{"compound": "Ag₂HgGeSeS₃", "space_group": "Cm, #8", "method": "G0W0 from r2SCAN, with spin-orbit coupling where it matters, at 300 K", "valence-band density of states mass from G₀W₀ [mₑ]": 1.45}
{"compound": "alpha-gallium oxide hydroxide", "space_group": "Pnma, #62", "method": "DFT-r2SCAN", "lattice thermal conductivity κa at 300 K from r2SCAN BTE calculations [W/mK]": 8.69, "BTE-calculated b-direction phonon thermal conductivity κph at 300 K in r2SCAN [W/mK]": 17.52, "lattice thermal conductivity along [001] at 300 K obtained by solving the BTE with r2SCAN force constants [W/mK]": 9.66, "r2SCAN BTE mean free path Λ50 at 50% thermal conductivity accumulation at 300 K [nm]": 39.4, "mean κ_lat at 300 K with no phonon–isotope scattering (r2SCAN phonon BTE) [W/mK]": 12.05, "proportion of heat-carrying phonon scattering due to four-phonon interactions in an r2SCAN BTE calculation at 300 K [%]": 4.0}
{"compound": "Mn2FeWO6", "space_group": "P1", "method": "Boltzmann equation in r2SCAN+U", "relative contribution of phonon coherences to the lattice thermal conductivity at 300 K (BTE, r2SCAN+U) [%]": 14.35, "average frequency-normalised phonon broadening at 300 K from r2SCAN+U Boltzmann transport calculations [%]": 4.14}
{"compound": "TaCr₂(20-21)", "space_group": "P6₃/mmc, #194", "system": "spin-unpolarized", "method": "DFT-r2SCAN", "surface energy [J/m²]": 3.54}